[DFT-r2SCAN] LuInO3 (space group Pnma): elastic constant (C44) = 51.3 GPa, elastic constant (C55) = 67.6 GPa, elastic constant (C66) = 76.9 GPa